tetragonal Zn$_2$MgSSe$_2$ [I-4m2, tetragonal], (100) face, film 6.0 angstroms in thickness by LDA (remark: doubtful: it includes the strain energy of another functional's geometry) → surface energy per unit area 0.58 J/m²